DFT-r2SCAN run on Hf1 Ho3 Na3 S8 (R-3m, #166) finished: density-of-states mass of conduction electrons = 0.72 m_e, conduction band effective density of states N_c at 300 K = 1.5e+19 cm^-3, splitting between the lowest and second-lowest conduction bands = 0.15 eV, m_h = 0.89 m_e, hole DOS effective mass = 2.1 m_e, N_v at 300 K = 7.7e+19 cm^-3
DFT-r2SCAN run on Hg1 O7 P2 Pd1 (C2/c, #15) finished: density-of-states mass of conduction electrons = 3.0 m_e, conduction band effective density of states N_c at 300 K = 1.3e+20 cm^-3, splitting between the lowest and second-lowest conduction bands = 0.43 eV, m_h = 6.0 m_e, hole DOS effective mass = 14 m_e, N_v at 300 K = 1.3e+21 cm^-3
DFT-r2SCAN run on O7 P2 Pd1 (P2_1/c, #14) finished: density-of-states mass of conduction electrons = 1.8 m_e, conduction band effective density of states N_c at 300 K = 6.1e+19 cm^-3, splitting between the lowest and second-lowest conduction bands = 0.08 eV, m_h = 2.8 m_e, hole DOS effective mass = 2.7 m_e, N_v at 300 K = 1.1e+20 cm^-3
DFT-r2SCAN run on Li4 O6 Tc1 Ti1 (C2, #5) finished: density-of-states mass of conduction electrons = 7.5 m_e, conduction band effective density of states N_c at 300 K = 5.2e+20 cm^-3, CB1–CB2 separation within the CBM spin channel = 0.03 eV, m_h = 14 m_e, hole DOS effective mass = 23 m_e, N_v at 300 K = 2.7e+21 cm^-3